Simulation summary

When a Cl atom (in Cl5Si2; bonded to Si; one of 5 alike) of reacted Si2Cl6 (split into Cl5Si2 (on O) and Cl (on Si)) on dried amorphous SiO2, with strained, exposed Si and 1.4 free OH per nm² (coverage 0.69 per nm²) is calculated with PBEsol ΔSCF on r2SCAN+rVV10 geometries (remark: its lab check passed, but had no case like this; one small patch, and a learned potential made the glass; the surface is metastable, as it has a lower form; other products may be lower), the core-level Cl 2p3/2 binding energy (from the vacuum level of the adsorbate-free surface, calibrated to one measured line) is 205.82 eV.